First-principles data

r2SCAN+rVV10 predicts that Ag/Cu(100), single adatom at a close-packed step (remark: this method missed its lab check on metal adatoms) has a ΔE_ads at the bottom of the step, from the free atom (negative for exothermic adsorption) of -3.237 eV.